First-principles data

formula, system, functional, remark, result
"(001) face of monoclinic HfO2, reconstructed while bare and then modified by replacing O with 2 Cl at 2.8 per nm²", "recoil ejection of Hf from the surface, kick along the outward normal to the Hf atom, which has 4 Hf-O and 2 Hf-Cl bonds to the surface and lies 3.39 Å below the highest atom, 1.06 nm² cell at 0 K, one trajectory after a recoil of 15.22 eV, the departing fragment being the kicked atoms with any ligands that hung on them, less any that have broken away", r2SCAN molecular dynamics, "may be off, as the trajectory didn't conserve energy well", kinetic energy associated with the fragment's normal velocity at 192.31 fs 0.78 eV; kinetic energy associated with the fragment's normal velocity at 291.3 fs 1.04 eV; kinetic energy associated with the fragment's normal velocity at 354.3 fs 0.17 eV; kinetic energy associated with the fragment's normal velocity at 405.3 fs 1.12 eV; kinetic energy associated with the fragment's normal velocity at 483.82 fs 0.95 eV; kinetic energy associated with the fragment's normal velocity at 549.82 fs 0.37 eV
HCl-modified (3.6 nm⁻²) reconstructed a-Al2O3 surface with OH, "recoil ejection of AlCl(OH2) from the surface, kick along the outward normal to the group AlCl(OH2) as a whole, which has 3 Al-O bonds to the surface and whose Al lies 1.47 Å below the highest atom, 1.11 nm² cell at 0 K, one trajectory after a recoil of 10.38 eV, the departing fragment being the kicked atoms with any ligands that hung on them, less any that have broken away", r2SCAN molecular dynamics, "may be off, as the trajectory didn't conserve energy well; a learned potential made the glass", kinetic energy associated with the fragment's normal velocity at 141.47 fs 0.55 eV; kinetic energy associated with the fragment's normal velocity at 189.79 fs 0.52 eV; kinetic energy associated with the fragment's normal velocity at 247.18 fs 0.20 eV